Computed values

| Formula | Symmetry | measured | Functional | Remark | Bulk modulus [GPa] |
|---|---|---|---|---|---|
| LiNbO3-type MnSnO3 | - | MnSnO3 (perovskite, Pnma): bulk modulus 196 GPa (powder, isothermal, high-pressure phase, extrapolated to zero pressure, K' assumed 4, diamond anvil cell XRD) | rigid-ion Morse (force field) | not the ground state | 166 |
| cadmium mercury zinc sulfide CdHgZn2S4 | Pm | - | Stillinger-Weber (force field) | - | 83 |